First-principles data

We ran MS2 on BaSrHf2O6 in Imm2 (remark: doubtful) and found that its directionally averaged hole effective mass (harmonic mean) is 2.252 mₑ.